Simulation summary

## Ti2WHf3 (space group No. 123)
MACE-MPA-0 (machine-learned potential) results
atomic volume: 19.7 Å3/atom